DFT results

1. KTl$_{2}$OsO$_{6}$ in No. 12: rev-vdW-DF2 density 6.52 g/cm3, energy above the lowest-energy combination of other phases 85 meV atom⁻¹, total density of states (TDOS) at E$_{F}$ 0.25 per eV per atom
2. TlAlTe$_{2}$ in No. 119: DFT (r2SCAN) density 6.20 g/cm3, energy above the lowest-energy combination of other phases 72 meV atom⁻¹, cohesive energy of the solid 3.05 eV atom⁻¹
3. RbVCl$_{3}$ in No. 194: DFT (r2SCAN) density 3.12 g/cm3, energy above the lowest-energy combination of other phases -45 meV atom⁻¹, cohesive energy of the solid 3.85 eV atom⁻¹
4. CsNiCrCl$_{6}$ in No. 36: r2SCAN+rVV10 density 3.33 g/cm3, energy above the lowest-energy combination of other phases 195 meV atom⁻¹, cohesive energy of the solid 3.38 eV atom⁻¹
5. CuMn(CO3)2 in P-1: r2SCAN+U density 4.04 g/cm3, energy above the lowest-energy combination of other phases 7 meV atom⁻¹
6. Na2Ba2OTe2 in P4/nmm: r2SCAN+rVV10 density 4.49 g/cm3, energy above the lowest-energy combination of other phases 29 meV atom⁻¹, cohesive energy of the solid 3.97 eV atom⁻¹
7. Ac$_{3}$Bi$_{2}$As in No. 164: DFT (r2SCAN) density 8.47 g/cm3, energy above the lowest-energy combination of other phases 23 meV atom⁻¹, cohesive energy of the solid 4.44 eV atom⁻¹, total density of states (TDOS) at E$_{F}$ 0.027 per eV per atom
8. Ba$_{3}$BiFe$_{2}$O$_{9}$ in No. 58: r2SCAN+U density 6.87 g/cm3, total density of states (TDOS) at E$_{F}$ 0.13 per eV per atom
9. Li3SbS4 in Pmn21: DFT (PBE) density 2.51 g/cm3, energy above the lowest-energy combination of other phases -11 meV atom⁻¹, cohesive energy of the solid 3.33 eV atom⁻¹
10. W4SiB4 in Immm, no spin: DFT (PBE) density 13.89 g/cm3, cohesive energy of the solid 7.26 eV atom⁻¹, total density of states (TDOS) at E$_{F}$ 0.30 per eV per atom
11. Ti$_{2}$GeH in No. 140: DFT (r2SCAN) density 5.63 g/cm3, energy above the lowest-energy combination of other phases -22 meV atom⁻¹, cohesive energy of the solid 4.59 eV atom⁻¹, total density of states (TDOS) at E$_{F}$ 0.45 per eV per atom
12. Cu5Fe3S7 in R3: DFT (r2SCAN) density 4.55 g/cm3, energy above the lowest-energy combination of other phases 34 meV atom⁻¹, cohesive energy of the solid 4.05 eV atom⁻¹